| Formula | Space group | Functional | E_f [eV per atom] | expt. |
|---|---|---|---|---|
| CsAsTeO6 | P312 | r2SCAN | -1.40 | - |
| MnFeGa | P-3m1 | PBE | -0.08 | - |
| LiSnSe2 | R-3m | r2SCAN+rVV10 | -0.80 | - |
| RbLiI2 | I-42d | r2SCAN+rVV10 | -1.51 | - |
| Cs2VO3 | Cmcm | r2SCAN+U | -2.21 | - |
| Cs4Ni3FeO8 | Cm | r2SCAN+U | -1.33 | - |
| Tb2CF2 | P-3m1 | r2SCAN | -2.71 | - |
| Ba2CuAlS4 | Fddd | PBE | -1.46 | - |
| Ca4CrSe5 | C2/m | r2SCAN+rVV10 | -1.96 | - |
| CsLuTe2 | P63/mmc | r2SCAN | -1.55 | - |
| rhombohedral LaAlO3 | - | HSE06 | -3.44 | formation enthalpy -1801.6 kJ/mol (perovskite, 298 K) |
| calcite-type ScBO3 | - | r2SCAN | -3.27 | - |
| MnFeNi4Ga2 | P4/mmm | r2SCAN | -0.31 | - |
| C28P10OCl6 | P3 | r2SCAN+rVV10 | -0.20 | - |
| LaNiAcO4 | I4mm | r2SCAN+U | -3.02 | - |
| Ba3UO6 | Fm-3m | r2SCAN | -3.14 | Ba3UO6 (phase not stated): formation enthalpy -3210.4 kJ/mol (298.15 K, solution calorimetry) |
| Be3MnN3 | Cmcm | r2SCAN | -0.94 | - |
| BiCuSeCl2 | Cmcm | r2SCAN+rVV10 | -0.74 | - |
| CsAuCl2 | I4/mcm | r2SCAN+rVV10 | -1.36 | - |
| Ti3O | Fddd | PBEsol | -1.39 | - |
| Zr3NiPd2Al3 | P-62m | r2SCAN | -0.76 | - |
| V3B2S2 | P-3m1 | PBE | -0.82 | - |
| IrZnIn2 | P63/mmc | r2SCAN | -0.24 | - |
| Fe2S3 | Cmc21 | r2SCAN+rVV10 | -0.44 | - |